Q: What does r2SCAN meta-GGA give for AuPd6Ti (No. 123) (remark: metallic, and in good metals electrons carry most of the heat)?
A: The bulk over shear modulus is 3.22, the longitudinal sound speed is 4.65 km/s, the transverse sound speed is 2.18 km/s, the mean sound speed is 2.45 km/s, the Debye temperature is 295 K and the minimum lattice thermal conductivity is 0.82 W/(m K).

Task: estimate the r2SCAN meta-GGA result for Al2Mo3Ge4 (No. 5) (remark: metallic, and in good metals electrons carry most of the heat).
Answer: bulk over shear modulus 1.40, longitudinal sound speed 6.67 km/s, transverse sound speed 4.04 km/s, mean sound speed 4.46 km/s, Debye temperature 539 K and minimum lattice thermal conductivity 1.4 W/(m K)